## ZnWN2 in P63mc
DFT-HSE06 results
average volume per atom: 10.4 Å3/atom

## InGe3Te in P63mc, #186
r2SCAN+rVV10 results
average volume per atom: 27.5 Å3/atom

## La8GeSb5 in I-4, #82
r2SCAN+rVV10 results
average volume per atom: 31.9 Å3/atom

## MgZn2As2 in P-3m1
DFT-r2SCAN results
average volume per atom: 19.0 Å3/atom

## Ca3As2O6 in P-1, #2
DFT-r2SCAN results
average volume per atom: 15.4 Å3/atom

## LaRhPdSn2 in P21/m
DFT-r2SCAN results
average volume per atom: 22.4 Å3/atom

## GaGeAs in Pmn21
r2SCAN+rVV10 results
average volume per atom: 22.6 Å3/atom

## Sn3Ag3Cu3GeSi6P12 in R3m, #160
DFT-HSE06 results
average volume per atom: 18.9 Å3/atom

## HfAlTe3 in R-3, #148
HSE06+D3 results
average volume per atom: 28.7 Å3/atom

## W3O7N in Amm2
DFT-r2SCAN results
average volume per atom: 13.4 Å3/atom

## TlAg2NbSe4 in I-42m
HSE06+D3 results
average volume per atom: 27.4 Å3/atom

## PbAs2O6 in P-31m, #162
DFT-r2SCAN results
average volume per atom: 12.7 Å3/atom